Calculated properties

Formula  Case  Theory  Remark  Ne Bader charge [e]  max. glass-atom displacement [Å]  Strain energy of the glass network [eV]
a-GeS2  one Ne atom, energetically preferred site in one glass model, centered 3.13 Å from the nearest atom of the unperturbed network, closest approach Ne–S at 3.15 Å, guest at rest  r²SCAN+rVV10  a learned potential made the glass  -0.03  0.03  0.00